{"formula": "GaN", "case": "Sc-vacancy pair (Sc_{Ga}–V_{Ga}), charge -2, spin 1/2, about C1 symmetry, nucleus: Ga with 4 N at 1.92 to 1.95 Å, 1.93 Å from the atom with the most spin", "xc": "r²SCAN on HSE06 geometries", "e²qQ/h for ⁶⁹Ga [MHz]": -13.5, "Voronoi spin population of the atom [electrons]": -0.005}
{"formula": "monoclinic Ga2O3", "case": "Al-Ca pair (Al_{Ga}–Ca_{Ga}), charge 0, spin 1/2, on the Ga site with 6 O at a mean 2.00 Å and the Ga site with 6 O at a mean 2.00 Å, about C1 symmetry, nucleus: Ga with 4 O at 1.81 to 1.92 Å, 1.92 Å from the atom with the most spin", "xc": "PBEsol on HSE06 geometries", "e²qQ/h for ⁶⁹Ga [MHz]": 31.0, "Voronoi spin population of the atom [electrons]": -0.003}